[r2SCAN+rVV10] double perovskite Cs2LiLuCl6: field gradient Vzz (Cs) = 0.00 ×10²¹ V/m², field gradient Vzz (Li) = 0.00 ×10²¹ V/m², field gradient Vzz (Lu) = 0.00 ×10²¹ V/m², field gradient Vzz (Cl) = 5.15 ×10²¹ V/m², field gradient's asymmetry (Cl) = 0.00, quadrupole coupling size (Cl) = 10.2 MHz